First-principles data

| Crystal | Symmetry | Case | Method | Remark | Result |
|---|---|---|---|---|---|
| individual Ga atom on a free-standing 1H-MoSe2 membrane with a defect cut from its upper face by removing one Mo and three Se atoms bonded to it | - | - | HSE06+rVV10 on r2SCAN+rVV10 geometries | not checked against measurements; a trap on the path costs more to leave; from below, a trap on the path costs more to leave; leaving the opening costs more | barrier to pass through the sheet from where it lands (from above) 0.21 eV; barrier to pass through the sheet from where it lands (from below) 0.12 eV |
| GaMe3 adsorbed on bare Si(111), with adatoms and rest atoms (2×2) | - | coverage 0.65 per nm², reacted: split into GaC2H6 (on Si) and CH3 (on Si), 1 Ga-C bond opened | RPBE-D3//r2SCAN+rVV10 | the same calculation in r2SCAN+rVV10 missed its lab check; other products may be lower | reactive adsorption energy from the gas (negative if exothermic) -2.23 eV |
| GaN(0001) with 0.75 ML Cl (three per four top-layer Ga atoms) | - | one impact of a neutral 15 eV Ar atom, normally incident, aim offset 0.1 Å from the highest Ga atom, line passing Cl (1.8 Å above the top) at 1.78 Å and Cl (1.8 Å above the top) at 1.85 Å, slab 0 K, depth origin at the host's highest atom, increasing downward, negative above | r2SCAN molecular dynamics | one trajectory, not a mean | gain in potential energy (at 1.3 fs) -0.03 eV; gain in potential energy (at 8.9 fs) 0.08 eV; gain in potential energy (at 16.6 fs) 0.87 eV; gain in potential energy (at 24.8 fs) 3.63 eV; gain in potential energy (at 30.4 fs) 5.72 eV; gain in potential energy (at 34.6 fs) 6.12 eV |
| α-cristobalite SiO2(101) at a hydroxyl coverage of 4.9 nm⁻² (one OH per silanol Si) | - | reaction O-WF5* + AcOH → O-WF4(OAc)* + HF (co-reactant's ligand exchange; following O-H* + WF6 → O-WF5* + HF; the grafted W is bonded to one O of the surface), cell area 1.63 nm² | HSE06-D3(BJ)//r2SCAN+rVV10 | not checked against measurements | adsorption energy before reaction (negative if bound) -0.96 eV; reaction energy (from the separated reactants to the separated products) 0.16 eV; reaction energy (from the separated reactants to the separated products, at the best site found) 0.13 eV; reaction energy (from the separated reactants to the adsorbed products, before desorption) -0.33 eV; desorption energy of the gaseous product 0.48 eV |
| a single Mn adatom at a B step (with a triangular microfacet) of Pd(111) | - | - | transition-state theory on RPBE with PBEsol's prefactor | the same calculation in r2SCAN+rVV10 missed its lab check on barriers; the slab's magnetism may be an artefact; the prefactor is assumed, and may be tenfold off | rate per path of descending the step by exchange (25 °C) 2.2e+09 s⁻¹; rate per path of descending the step by exchange (100 °C) 8.8e+09 s⁻¹; rate per path of descending the step by exchange (250 °C) 4.4e+10 s⁻¹; rate per path of descending the step by exchange (400 °C) 1.1e+11 s⁻¹ |
| Ti/MgO(100) (single adatom, bare surface) | - | - | r2SCAN+rVV10 | this method missed its lab check on barriers | hopping diffusion barrier in the easiest direction 0.625 eV |
| ordered Sc0.125Al0.875N | Cm, monoclinic | Ir_Sc, atomically ordered alloy | r2SCAN with HSE06 band edges | spin-orbit coupling matters here, and is left out; less sure for a partly filled d or f shell; a charge may not be stable; an unsure finite-size correction; the host's gap may be too narrow | transition level above valence band (-2/-3) 5.17 eV; transition level below conduction band (-2/-3) 0.18 eV; transition level above valence band (-3/-4) 5.34 eV; transition level below conduction band (-3/-4) 0.01 eV |
| a-In–Ga–Zn–O with cation ratio In:Ga:Zn = 1:4:1 | - | O atom (bonded to 2 Ga and 1 Zn at 1.83 to 1.97 Å), pristine structure from quench run 5 | r2SCAN with semicore states | such values missed their lab check; a learned potential made the glass | quadrupole coupling C_Q of ¹⁷O 4.82 MHz |
| 2H-S2W | - | H_i, μ_tot(q = +1) = 0 μB, μ_tot(q = 0) = 1 μB, q = +1 in a metastable atomic configuration | HSE06 | one vibration describes it poorly; from an extrapolated curve; such barriers missed their lab check, and real ones can be far lower | classical capture barrier from the configuration-coordinate curves (electron capture at charge +1) 0.04 eV; Marcus capture barrier (electron capture at charge +1) 0.01 eV; Marcus capture barrier (hole capture at charge 0) 0.02 eV |
| gaseous CHF=CF | - | name: 1,2-difluorovinyl radical | G0W0@ωB97X-D3(BJ)//ωB97X-D3(BJ) | not checked against measurements | binding energy of occupied level 1 (counted from the highest, with levels of like energy grouped) 10.6 eV; binding energy of occupied level 2 (counted from the highest, with levels of like energy grouped) 10.9 eV; binding energy of occupied level 3 (counted from the highest, with levels of like energy grouped) 11.6 eV; binding energy of occupied level 4 (counted from the highest, with levels of like energy grouped) 14.9 eV; binding energy of occupied level 5 (counted from the highest, with levels of like energy grouped) 16.8 eV; binding energy of occupied level 6 (counted from the highest, with levels of like energy grouped) 17.7 eV |
| polar Pca2₁ phase of HfO2 with 3.12 cat.% Si and 3.12 cat.% Ti | - | unstressed, one Hf30SiTiO64 SQS, uniform polarization inversion, SA-type oxygen displacement across the cation planes, Pbcm structure on the path | r2SCAN+rVV10 | - | mean travel of the anions relative to the cations 0.746 Å; effective charge of an anion over its travel -2.05 e |
| a-In–Ga–Zn–O with cation ratio In:Ga:Zn = 3:2:1 | - | O atom (bonded to 3 In and 1 Ga at 1.92 to 2.24 Å), pristine structure from quench run 5 | LAK on r2SCAN geometries | such values missed their lab check; a learned potential made the glass | quadrupole coupling C_Q of ¹⁷O -1.44 MHz |
| a-InGaZnO4 | - | O atom (neighbours Ga at 1.94 Å (which has 3 O), Zn at 1.97 Å (4 O), In at 2.12 Å (5 O), Zn at 2.14 Å (4 O); 3.43 Å from the defect) at an O vacancy holding one H (charge 0; as H on metal; the missing O was bonded to 1 Ga and 2 Zn; nearest metals Ga at 1.9 Å, Zn at 1.9 Å, Zn at 2.2 Å, Zn at 3.4 Å and Ga at 3.8 Å) | HSE06 on r2SCAN geometries | a learned potential made the glass; it may ionize in a larger cell; this form is never the stable one in HSE06 | net s spin on the atom (in its PAW sphere) 0.014 electrons; net p spin on the atom (in its PAW sphere) 0.053 electrons |
| the gas-phase oxidative addition Mo(CH2CHCHCH2)2 + CH4 → MoH(CH2CHCHCH2)2(CH3) | - | - | transition-state theory with Eckart tunneling on r2SCAN-D4//ωB97X-D3(BJ) | the same calculation in ωB97M-V missed its lab check on rates; one step's saddle wasn't found in DFT; needs a change of spin, so may be far slower; another path, which needs no crossing of spins, may set the rate; may be far slower at low pressure | log10 of the rate constant in cm³ molecule⁻¹ s⁻¹ (100 °C, singlet path, high-pressure limit) -16.6; log10 of the rate constant in cm³ molecule⁻¹ s⁻¹ (200 °C, singlet path, high-pressure limit) -16.1; log10 of the rate constant in cm³ molecule⁻¹ s⁻¹ (300 °C, singlet path, high-pressure limit) -15.7; log10 of the rate constant in cm³ molecule⁻¹ s⁻¹ (400 °C, singlet path, high-pressure limit) -15.4 |
| Langmuir–Hinshelwood step H2O2* + Cl* → OOH* + HCl* on the (111) surface of Ir precovered with 7.8 Cl per nm² | - | supercell area of 1.03 nm² | RPBE//rev-vdW-DF2 | the layer rearranges into a higher form than its reference, and a lower one may exist; the barrier may be too high, as the path starts above the reactants' lowest state; the saddle has no imaginary mode on a rigid slab; the search may have missed a lower arrangement of the layer; the saddle is mainly another motion than the bond's breaking; a reactant or product has no intact minimum | activation barrier from the separately adsorbed reactants 1.16 eV |
| Ge | Fd-3m, cubic | periodically ordered alloy containing 1 Si_Ge per 2 Ge lattice sites, modeled as electrically neutral GeSi in a F-43m cell | r2SCAN | good to about 1 Å³ | volume change per Si atom (from the pure host) -3.2 Å³ |
| splitting of surface-bound CH4 into surface-bound CH3 and H on the Al/Co-terminated (110) face of CoAl already carrying 6.6 Al(CH3) adsorbates per square nanometer | - | supercell area of 0.91 nm² | harmonic transition-state theory on optB88-vdW//rev-vdW-DF2 | the same calculation in rev-vdW-DF2 missed its lab check on clean surfaces' barriers; the layer rearranges into a higher form than its reference, and a lower one may exist; the barrier may be too high, as the path starts above the reactants' lowest state | log10 of the backward rate constant in s⁻¹ (300 °C, per site at unit coverages) 7.7 |
| single Si adatom on clean α-Al2O3(0001) | - | - | r2SCAN+rVV10 | - | distance to the nearest O atom (at its lowest site) 1.75 Å; height above the clean surface's outermost atom (at its lowest site) 1.55 Å; Bader charge (at its lowest site) 0.30 e; magnitude of its Hirshfeld spin moment (at its lowest site) 0.00 μB |
| O_i near the a-Al2O3/a-InGa3Zn2O8 interface | - | 6.9 Å inside a-InGa3Zn2O8 from interface 2, coordinated by 2 O (q = +2) or by 1 Ga and 2 In (q = -2) | HISS | one site in one model; includes a wider rearrangement of the stack; the defect moves or rebonds away from this site; its depth differs with its charge; the same calculation in HSE06 missed its lab check | transition level above valence band of amorphous InGa3Zn2O8 (0/-2) 2.25 eV |
| amorphous In-Ga-Zn oxide (In:Ga:Zn = 1:2:1) | - | Ga atom (bonded to 5 O; 3.50 Å from the defect) at interstitial H (charge -1; as a hydroxyl; nearest metals Ga at 2.4 Å, Ga at 2.5 Å, In at 3.1 Å, Ga at 3.3 Å and Ga at 3.3 Å) | r2SCAN | not checked against measurements; a learned potential made the glass; metals trap two of the electrons, and in HSE06 such forms are almost never as stable as charge +1; includes a lasting rearrangement of the glass; without the cell's charged background, about 0.2 eV higher per unit of positive charge; with the core hole its sign may differ | initial-state Ga 1s binding-energy shift (relative to its element's mean in the defect-free film) -0.32 eV; initial-state Ga 1s binding-energy shift (relative to the same atom without the defect) 0.12 eV |
| amorphous Al2O3 film on amorphous In3GaZn2O8 | - | O atom (bonded to 1 H at 0.97 Å, 1 Al at 1.96 Å and 2 In at 2.19 to 2.46 Å; bonded to the added H; 0.5 Å into the amorphous Al2O3 from the interface) at interstitial H (charge +1; 1.2 Å into the amorphous Al2O3 from the interface) in a stack | PBEsol ΔSCF on HSE06 geometries | atoms' shifts narrowly missed their lab check; one small model of the interface; includes a wider rearrangement of the stack | core-level O 1s binding-energy shift (relative to the mean line inside the amorphous Al2O3 without the defect) 0.97 eV; initial-state part of the O 1s shift (relative to the mean line inside the amorphous Al2O3 without the defect) 1.35 eV; final-state (screening) part of the O 1s shift (relative to the mean line inside the amorphous Al2O3 without the defect) -0.38 eV |
| (CH3)2NNH2 adsorbed on Mo(110) precovered with 1.1 PhMe per nm² | - | 1.75 nm² cell | r2SCAN+rVV10//rev-vdW-DF2 | the same calculation in rev-vdW-DF2 missed its lab check on clean surfaces | adsorption energy (negative if bound) -1.69 eV |
| AlH(CH3)/Al3Sc(111) adsorption system (Al/Sc-terminated, 8.6 CH3/nm² preadsorbed) | - | supercell area of 1.16 nm² | rev-vdW-DF2 | this method missed its lab check on clean surfaces; the layer rearranges into a higher form than its reference, and a lower one may exist; an adsorbed state may be short-lived | change in adsorption energy from the clean surface (positive if weaker) 1.56 eV |
| aqueous-phase attack of the OH⁻ ion that cleaves the Si–N bond of SiF3-N(SiH3)2 (a cluster representing silicon nitride) | - | 6 added explicit waters, c(etchant) = 1 mol/L, along the associative path | PBE0-D3(BJ)/SMD//B3LYP-D4 | this method missed its lab check; ωB97M-V's Si-N barriers are far below those from measured etch rates | Gibbs energy barrier at 25 °C (largest rise from the reactants or any minimum reached first) 73.5 kJ/mol; log10 of the Eyring rate per bond in s⁻¹ (25 °C, 1 mol/L of etchant) -0.1 |